DFT results

With rev-vdW-DF2, we obtain for solid C9H27PSi3 (SMILES C[Si](C)(C)P([Si](C)(C)C)[Si](C)(C)C) (molecular crystal, space group P21/c, 4 formula units per primitive cell) (remark: this method missed its lab check on differences between like compounds; this functional's sublimation energies depend on the pseudopotentials) a static energy of sublimation ΔE_sub, phonons and molecular vibrations excluded of 96.2 kJ/mol, a molar enthalpy of sublimation at T = 298 K of 92.6 kJ/mol, a negative of the intermolecular lattice energy of 98.2 kJ/mol and a molecular relaxation energy (gas-phase minimum minus isolated molecule at its crystal geometry) of -2.0 kJ/mol.